First-principles data

HSE06 predicts that BaSr3CaO5 (Cm) has a calculated band gap of 4.5 eV.
r²SCAN gives monoclinic CdMgS<sub>2</sub> (Cm, no. 8) a calculated band gap of 2.6 eV.
HSE06 gives CdHfN2 (R-3m) (on the lattice of MgHfN2) a calculated band gap of 3.0 eV.
LAK gives orthorhombic C<sub>2</sub>Hf<sub>3</sub>N<sub>2</sub>Ta (Cmmm, no. 65) a calculated band gap of 0.0 eV.
mTASK gives orthorhombic CdHgMg<sub>2</sub>S<sub>2</sub>Se<sub>2</sub> (Pmm2, no. 25) (under biaxial strain of +3% in the (010) plane, other dimensions fixed) a calculated band gap of 2.5 eV.
HSE06 gives tetragonal CuIr<sub>2</sub>Ta (I4/mmm, no. 139) a calculated band gap of 0.0 eV.
HSE03+SOC gives tetragonal CuMoTi<sub>2</sub> (P4/mmm, no. 123) a calculated band gap of 0.0 eV.
LAK predicts that ZrTiTa2Ge2 (I4mm) has a calculated band gap of 0.0 eV.
WC gives rhombohedral Si<sub>3</sub>Sn (R-3m, no. 166) (-1.5% biaxial strain parallel to (0001)) a calculated band gap of 0.0 eV.
rMS-RPBEl gives LaHfAs2 (R-3m) a calculated band gap of 0.0 eV.
HSE06@PBE predicts that tetragonal BiLi<sub>6</sub>Sb (P4/mmm, no. 123) has a calculated band gap of 0.8 eV.
r2SCANh predicts that orthorhombic InN<sub>3</sub>Sc<sub>2</sub> (Immm, no. 71) (uniaxial ε_[100] = +3%, ε<sub>⊥</sub> = 0) has a calculated band gap of 2.2 eV.